Calculated properties

According to LAK ΔSCF on r2SCAN geometries, an O atom (neighbours Ga at 1.87 Å (which has 4 O), Zn at 1.89 Å (4 O), In at 2.06 Å (5 O); 3.23 Å from the defect) at an O vacancy (charge 0; the missing O was bonded to 1 Ga and 3 Zn; nearest metals Zn at 1.7 Å, Ga at 1.8 Å, Zn at 2.2 Å, Zn at 3.3 Å and Zn at 3.5 Å) in low-density non-crystalline InGaZnO4 (mass density 5.53 g/cm³) (remark: not checked against measurements; a learned potential made the glass) has an O 1s binding energy relative to the average for oxygen in the defect-free film of -0.74 eV.